Calculated properties

crystal	method	remark	calculated insulator gap [eV]
4H-SiC channel with an Y0.9Ga0.1O1.5 dielectric	dielectric-dependent PBE0	a learned potential made the glass	5.677